Calculated properties

Task: estimate the r²SCAN + spin-orbit coupling result for LuSc3(BO3)4 (P-1).
Answer: SOC-corrected r2SCAN band gap 4.69 eV

Q: What does r²SCAN + spin-orbit coupling give for Na5LiCl6 (C2/m)?
A: The SOC-corrected r2SCAN band gap is 6.05 eV.

Task: estimate the r²SCAN + spin-orbit coupling result for BaMg2Se3 (Immm).
Answer: SOC-corrected r2SCAN band gap 1.98 eV

Q: What does r²SCAN + spin-orbit coupling give for PtIr<sub>2</sub>(NH<sub>3</sub>)<sub>10</sub>Cl<sub>10</sub> (C2/m)?
A: The SOC-corrected r2SCAN band gap is 0.53 eV.

Task: estimate the r²SCAN + spin-orbit coupling result for Cd2AsCl (Pmma).
Answer: SOC-corrected r2SCAN band gap 1.29 eV

Q: What does r²SCAN + spin-orbit coupling give for tantalum(V) fluoride (Pnma)?
A: The SOC-corrected r2SCAN band gap is 6.36 eV.

Q: What does r²SCAN + spin-orbit coupling give for RbIO<sub>2</sub>Cl<sub>2</sub> (Cmcm)?
A: The SOC-corrected r2SCAN band gap is 3.69 eV.

Q: What does r²SCAN + spin-orbit coupling give for CH<sub>6</sub>N<sub>8</sub>O<sub>5</sub> (P2<sub>1</sub>/m)?
A: The SOC-corrected r2SCAN band gap is 3.54 eV.

Task: estimate the r²SCAN + spin-orbit coupling result for NaTlCa<sub>2</sub>F<sub>8</sub> (Pmmm).
Answer: SOC-corrected r2SCAN band gap 2.97 eV

Task: estimate the r²SCAN + spin-orbit coupling result for Cs<sub>2</sub>TlSb<sub>2</sub>Cl<sub>9</sub> (P-3m1).
Answer: SOC-corrected r2SCAN band gap 2.22 eV

Q: What does r²SCAN + spin-orbit coupling give for FrTa(PO<sub>4</sub>)<sub>2</sub> (C2/m)?
A: The SOC-corrected r2SCAN band gap is 3.84 eV.

Task: estimate the r²SCAN + spin-orbit coupling result for Hf<sub>2</sub>ON<sub>2</sub> (I4/mmm).
Answer: SOC-corrected r2SCAN band gap 2.35 eV